- Mg3Ir2ZnSi2 in P3m1: WC DOS within ~0.2 eV of E_F 0.205 states/eV per atom